{"formula": "Mg2HgCdSSe3", "sg": "Cm, monoclinic", "xc": "WC", "remark": "doubtful: it includes the strain energy of another functional's geometry", "excess enthalpy over a mechanical mixture of P3m1 Cd2Mg2SSe3 and P3m1 Hg2Mg2SSe3 [meV per atom]": 0.360}